Computed values

Calculations on the (11-20) surface of LaNiO6I (space group P312) (10.4 Å film) with LDA yield an electron affinity of 5.6 eV.
With HSE, we obtain for Cu replacing Ag (CuAg) in AgC2K (space group P4/mmm) (1 in 8) a computed widest gap near the Fermi level of 3.366 eV and a computed gap between filled and empty levels of 3.366 eV.
With r²SCAN, we obtain for CrN5Ti4 (space group I4/mmm) (remark: not the ground state) a volume of 9 Å³/atom.
Calculations on a (010) slab of BeHgTe3Zn (space group Imm2) (8.5 Å film) with HSE yield an electron affinity of 3.4 eV.
Calculations on Sc replacing Y (ScY) (6-fold site) in S7Y8 (space group I4/mmm) (1 in 16) with HSE yield a computed gap between filled and empty levels of 0.000 eV.
With r²SCAN, we obtain for Sb replacing Te (SbTe) (site 3 of 4) in a sheet of ordered HfSe1.2Te0.8 (1 in 8) a computed gap between filled and empty levels of 0.000 eV.
With OFR2, we obtain for AgInSe2 (space group R-3m) (remark: doubtful: it includes the strain energy of another functional's geometry) an energy of formation of -0.4 eV/atom. As measured, AgInSe2 (I-42d) has a formation enthalpy of -241.8 kJ/mol.
Calculations on InMg4Ti (space group Amm2) with r²SCAN yield a density of 3.327 g/cm³, a mean distance to the nearest neighbour of 3.071 Å, a lattice constant a of 5.058 Å, a lattice constant b of 3.105 Å, a lattice constant c of 16.52 Å and a mean distance from Ti to its 12 nearest neighbours of 3.097 Å.
Calculations on a (100) slab of Ge2OSc4 (space group I4/mmm) (4.1 Å film) with r²SCAN yield a density of states within about 0.2 eV of the Fermi level of 1.435 states/eV per atom.
With GGA-PBEsol, we obtain for neutral interstitial Sn (Sn_i) in Pb6Se7Sn2Te (space group Pm) (32-atom cell, from the pure elements) a defect formation energy of 2.1 eV.
With r2SCAN+rVV10, we obtain for Ag3Nb4 (space group P6/mmm) a volume of 18 Å³/atom.
With HSE, we obtain for Ni4P2Zr (space group P42/mnm) (remark: doubtful: it includes the strain energy of another functional's geometry) an energy of formation of -0.9 eV/atom.
With PET-OMat-S (machine-learned potential), we obtain for GdScGe (space group I4/mmm) an energy of formation of -0.7 eV/atom.
With vdW-DF3-opt2, we obtain for the (001) surface of MgCo4Ge6 (space group I-42m) (12.9 Å film) a work function of 5.1 eV.
Calculations on the (001) surface of Ba2SnTe3 (space group C2/c) (18.1 Å film) with HSE yield a computed band gap of 2.1 eV.
With r2SCAN+rVV10, we obtain for CsNaMgO2 (space group C2/c) (remark: doubtful) a hole mass (harmonic mean over directions) of 3.532 m_e.